Computed values

We ran r²SCAN+rVV10 on the reaction [C4H9S]* + MoO2Cl2 → Cl* + [C4H9S]MoO2Cl at a full inhibitor layer of butanethiol (bound by BuSH + F* → C4H9S* + HF; 4.2 per nm²), less one molecule per cell, on a-HfO2 with 6.7 F/nm² (1.19 nm² cell) (remark: not checked against measurements; one patch of a glass that a learned potential made; other bonds change too; the slab has a lower form) and found that its reaction energy with the products still adsorbed, referenced to the separated reactants is -0.85 eV and its reaction energy from the separated reactants to the separated products is 0.32 eV.